Computed values

Measurements on Co2MnGa (Fm-3m) find an ordered moment of 3 μB (L21, for Mn). r²SCAN+rVV10 predicts that Heusler Co2MnGa in Fm-3m has a density of states within about 0.2 eV of the Fermi energy of 0.653 states/eV per atom, an average electron speed at the Fermi level of 2.336 10⁵ m/s, a spin polarization near the Fermi level of 18.32 % and a highest spin magnetic moment among all atomic sites of 2.975 μ_B.